Simulation summary

When the etch reaction InF3(s) + 3 CH4(g) → In(CH3)3(g) + 3 HF(g) of InF3 bulk (R-3c) is calculated with HSE06-D3(BJ)//r2SCAN+rVV10 (remark: only r2SCAN+rVV10 has a lab check's verdict), the overall ΔE per removed atom is 5.63 eV.